Within r2SCAN+rVV10+SOC, Ba5TaN4F2 (space group Cm, monoclinic) is found to have a density of states within about 0.4 eV of the Fermi level of 0.200 states/eV per atom.